Computed values

## Mg₂ZnO₃ (P3̄m1), temperature: 300, mass of: Zn, mass: 24.3
Boltzmann equation in r²SCAN+rVV10, with Zn's mass set to 24.3 results
share of κ_lat due to interband phonon tunnelling at 300 K (r2SCAN, Boltzmann equation, mass substitution on one element): 2.64 %
four-phonon contribution to the total scattering rate of heat-carrying phonons at 300 K with one element's mass modified (BTE, r2SCAN): 11.2 %
phonon MFP at 50% κL accumulation at 300 K from the r2SCAN BTE with the atomic mass of one element modified: 21.6 nm
κph,a (300 K, r2SCAN BTE, modified mass for one atomic species): 27.86 W/m-K
r2SCAN lattice thermal conductivity κ_lat in the b direction at 300 K from the Boltzmann transport equation with one element's mass altered: 27.86 W/m-K
κL along c at 300 K (r2SCAN BTE, mass of one atomic species changed): 22.96 W/m-K

## CuCd₂GaTe₄ (I4̄), temperature: 300
r²SCAN+rVV10 results
c-axis lattice thermal conductivity at 300 K from the Boltzmann transport equation with r2SCAN: 4.27 W/m-K
isotope effect P = κ_pure/κ_nat − 1 on the lattice thermal conductivity at 300 K in vdW-corrected r2SCAN: 1.15 %

## Tb₃Ni₁₃B₂ (P6/mmm)
r²SCAN+rVV10 results
volumetric mass density: 9.40 g cm⁻³
formation energy with respect to competing phases: 3 meV per atom
DOS at EF: 0.51 per eV per atom

## Dy₄AsS₃ (Pm3̄m)
r2SCAN results
incompressibility: 99 GPa

## Hf₂Mn₃Ni (R3̄m), j: 1.15, double counting: fixed, bands: r2scan, kelvin: 600, wavelength: 5000
r²SCAN+DMFT at 600 K with J = 1.15 eV and a fixed double counting, paramagnetic, from the conductivity under 0.5 eV results
effective plasma frequency ωp from the DMFT optical spectral weight below 0.5 eV: 3.99 eV

## InGeSe (R3̄m)
r²SCAN+rVV10 results
mh* along the heaviest direction: 1.29 m_0
splitting between the top two valence bands at the VBM: 0.51 eV
smallest energy separation to the next band among states near the valence band maximum: 0.41 eV
magnitude of the exchange splitting of the valence band edge: 0.00 eV

## Mg₂GeSiN₄ (Pc)
r2SCAN results
volumetric mass density: 3.82 g cm⁻³
formation energy with respect to competing phases: 3 meV per atom
E_coh per atom: 4.93 eV/atom

## ZrTi₂Sb (Cmcm), (131) slab
PBEsol results
surface energy γ: 1.68 J m⁻²